Simulation summary

Sn2Sb2O7 in C2/m by DFT-r2SCAN => mean distance from the Sb site to its 4 nearest neighbours 2.008 Å
In5AlSb6 in Pm by DFT-HSE06 => mean distance from the Sb site to its 4 nearest neighbours 2.806 Å
SbGa3Se4Te2 in Cm by DFT-r2SCAN => mean distance from the Sb site to its 4 nearest neighbours 2.885 Å
Ba2Sb2O7 in C2/m by DFT-r2SCAN => mean distance from the Sb site to its 4 nearest neighbours 1.906 Å
WSbS5 in C2/c by DFT-r2SCAN => mean distance from the Sb site to its 4 nearest neighbours 2.421 Å
In3AlSb4 in Cm by DFT-r2SCAN => mean distance from the Sb site to its 4 nearest neighbours 2.799 Å
SbB3N4 in Cm by rev-vdW-DF2 => mean distance from the Sb site to its 4 nearest neighbours 2.222 Å
WSb4 in C2/c by DFT-r2SCAN => mean distance from the Sb site to its 4 nearest neighbours 2.822 Å
InAl2GaSb3As in Pm by DFT-r2SCAN => mean distance from the Sb site to its 4 nearest neighbours 2.707 Å
InAl2Ga2Sb3As2 in Cm by DFT-r2SCAN => mean distance from the Sb site to its 4 nearest neighbours 2.694 Å